First-principles data

| formula | symmetry | method | remark | formation energy from the elements [eV per atom] |
|---|---|---|---|---|
| ZrTiC2 | No. 164 | HSE06 | - | -0.8 |
| ZrVRu2 | Fm-3m | AM05 | - | -0.3 |
| ScZr2Al | I4/mmm | HSE06 | doubtful: it includes the strain energy of another functional's geometry | -0.3 |
| CuSc2O | R3m | WC | doubtful: it includes the strain energy of another functional's geometry | -1.5 |